- Sn2Ni8Sb(001) (space group Immm), thickness t = 16.4 Å: rev-vdW-DF2 (remark: doubtful: it includes the strain energy of another functional's geometry) specific surface energy 2.0 J/m2
- MnRb3H5 (space group I4/mcm), neutral Mn monovacancy (V(Mn)), supercell of 36 atoms: DD-RSH-CAM (remark: not the ground state; doubtful: the cell, or its vacuum, may be too small for this result) theoretical largest energy gap near the Fermi level 4.319 eV, theoretical ε(lowest unoccupied) − ε(highest occupied) 4.319 eV